compound	space group	method	result
Ba₂PdCmO₆	Fm3̄m	r²SCAN	average Bader volume of Ba 22.5 Å³; average Bader volume of Pd 10.8 Å³; ⟨V_Bader⟩(Cm) 14.4 Å³; average Bader volume of O 12.8 Å³
ScHf5Co6	Cmmm	r²SCAN	average net Bader charge per Sc atom 1.49 e; average net Bader charge per Hf atom 1.37 e; average net Bader charge per Co atom -1.39 e
Co6OF11	Cm	r2SCAN+U	ΔE_hull 25 meV/atom; density ρ 4.65 g cm⁻³
Rb₂SeI₄	I4/mmm	r2SCAN+rVV10	formation energy from the elements -0.96 eV atom⁻¹
Ta₂MoCo	P4/mmm	r²SCAN	computed energy gap including spin-orbit interaction 0.00 eV
RbAuC₂	P4/mmm	r²SCAN	ΔE_hull 309 meV/atom; cohesive energy 4.72 eV atom⁻¹; density ρ 4.86 g cm⁻³; energy of formation including the spin-orbit interaction 0.127 eV atom⁻¹
RbCeON	R3m	r²SCAN	EFG V_zz (Rb) -9.96 ×10²¹ V/m²; asymmetry parameter of the electric field gradient at Rb 0.00; absolute value of eQV_zz/h at the rubidium nucleus 32.1 MHz; highest Rb NQR frequency 16.1 MHz; EFG V_zz (Ce) 27.9 ×10²¹ V/m²; asymmetry parameter of the electric field gradient at Ce 0.00
Y2Rh2Sb	Immm	r²SCAN	rigidity modulus 35.2 GPa; Young modulus 96.1 GPa; Poisson ratio (ν) 0.36; density ρ 7.95 g cm⁻³; bulk modulus B 117 GPa; universal anisotropic index 1.9
Tb2Ni3Si5	Ibam	r²SCAN	second-order elastic constant C11 246 GPa; second-order elastic constant C12 110 GPa; second-order elastic constant C13 94.4 GPa; second-order elastic constant C22 239 GPa; second-order elastic constant C23 89.5 GPa; second-order elastic constant C33 232 GPa
Nb₃Mo₂Ru	P4/mmm	r²SCAN	imaginary dielectric function ε_2 (interband only) at 0.5 eV 46; imaginary dielectric function ε_2 (interband only) at 0.75 eV 49; imaginary dielectric function ε_2 (interband only) at 1 eV 47; imaginary dielectric function ε_2 (interband only) at 1.25 eV 43; imaginary dielectric function ε_2 (interband only) at 1.5 eV 55; imaginary dielectric function ε_2 (interband only) at 2 eV 35
Cu₃NiO(PO₄)₂	P2₁/c	r2SCAN+U	second-order elastic constant C46 1.7 GPa
C7H5CuN6S	P21/c	r2SCAN+rVV10	second-order elastic constant C46 -5.2 GPa